Calculated properties

Q: What does r²SCAN+rVV10 give for BaCeSb2 in R-3m?
A: The shear modulus is 23 GPa and the Young's modulus is 59 GPa.